Computed values

crystal & symmetry & system & functional & closest Cl-Ta contact [Å] & d(Cl–V_Ta) with the vacancy at the nearest ideal Ta site [Å] \\
\hline
Ta & Im$\bar{3}$m & one chlorine atom captured by a single vacancy, Cl adjacent to 5 Ta & r2SCAN meta-GGA & 2.52 & 0.90 \\